Calculated properties

| Crystal | Symmetry | Case | Theory | Result |
|---|---|---|---|---|
| Ca3Pd12Ag | Im-3m | - | BEEF-vdW | computed band gap 0.00 eV |
| SrSi4O9 | #4 | - | r2SCAN | shear modulus 34 GPa; Young's modulus 82 GPa |
| Ta20C16N4H | P1 | no spin | r2SCAN | density 14.33 g/cm³; cohesive energy 8.08 eV/atom; states at Fermi level 0.317 per eV per atom |
| GeSi9 | #160 | - | HSE06+D3 | volume 19.8 Å³/atom |